Calculated properties

When Sr3AsN [Pm-3m] is calculated with r2SCAN+rVV10, the total magnetic moment per atom is 0.0 μ_B/atom. When ScPS4 [P-1] is calculated with r2SCAN+rVV10, the total magnetic moment per atom is 0.0 μ_B/atom. When Zn2SbBF4 [P212121, orthorhombic] is calculated with r2SCAN+rVV10, the total magnetic moment per atom is 0.0 μ_B/atom. When CaPd3Be [Pm-3m, cubic] is calculated with r²SCAN, the total magnetic moment per atom is 0.0 μ_B/atom.